Simulation summary

AgAlO2 (Pna21, orthorhombic), Be_{Al} by r2SCAN+rVV10, against HSE06's band edges -> defect's acceptor level, above the valence-band top 1.19 eV, defect's deepest level, from the nearer band edge 1.19 eV
Mg2Sn3Se8(100) slab (P213, cubic) by r2SCAN+rVV10 -> ionization energy 6.04 eV
Sr2Si3O8 (P21/c, monoclinic) by HSE -> volume 14.3 Å³/atom
HfZrO4(103) slab (P-4m2, tetragonal) by r2SCAN+rVV10 -> surface energy 1.71 J/m2
Ba4MgTeO8 (Cmmm, orthorhombic) by r2SCAN+rVV10 -> volume 15.7 Å³/atom
Tl3(SeO4)2 (R-3m) by r2SCAN+rVV10 -> volume 15.8 Å³/atom
Mg18Ti6O23 (Pmmm, orthorhombic) by r²SCAN -> shear modulus 136 GPa, Young's modulus 324 GPa
HfTa2Nb2W12Os2(100) slab (Cmmm, orthorhombic) by r²SCAN -> work function 3.00 eV
Al2Te3 (Cc, monoclinic) by DD-RSH-CAM with spin-orbit coupling -> computed excess of the least direct gap over the band gap by DD-RSH-CAM 0.23 eV
Ac2MgGeO6(221) slab (Cmc21, orthorhombic) by r²SCAN (remark: may be polar) -> surface energy 0.92 J/m2
In3GaO6 (R-3, rhombohedral) by HSEsol -> energy of formation -1.78 eV/atom
CsRbF2 (Pnma, orthorhombic), ion: F, by: vacancy, directions: 3 by r2SCAN (on a learned potential's structures, which DFT didn't relax again where its forces were small, with any size correction from that potential's own relaxations) -> migration barrier for F by vacancies in all three directions 0.42 eV
LiBiO3 (Pccn, orthorhombic) by r2SCAN+rVV10 -> shear modulus 58 GPa, Young's modulus 147 GPa
Sb6As8Te21 (P31c, trigonal) by HSE -> computed least direct gap 0.82 eV
Tl2Zr2O7 (Fd-3m, cubic) by HSE -> computed band gap 0.41 eV
Co6ZnGa5 (P-3m1, trigonal) by r²SCAN -> volume 11.7 Å³/atom
hexagonal perovskite BaNiO3 by r2SCAN+U -> density 6.13 g/cm³, energy above competing phases -69 meV/atom
Cd4B6O13 (I-43m, cubic) by HSE -> volume 10.3 Å³/atom
TlScW2O8 (P-3m1, trigonal) by r2SCAN+rVV10 -> computed band gap 4.30 eV
Tl2WO4 (C2) by r2SCAN+rVV10 -> energy of formation -1.76 eV/atom; vs experiment: Tl2WO4 (phase not stated): formation enthalpy -1159 kJ/mol (298 K)
TcTe7S4O28 (P1, triclinic) by r2SCAN+rVV10 (remark: the magnetic order is undecided) -> net moment 0.07 μB/atom
KTaN2 (Cmce, orthorhombic) by r²SCAN -> density 5.12 g/cm³, cohesive energy 5.58 eV/atom
TiNb5Ge6Sb5Te (P4mm, tetragonal) by r²SCAN -> energy of formation -0.40 eV/atom
SrS2O7 (Pa-3, cubic) by r²SCAN -> bulk modulus 39 GPa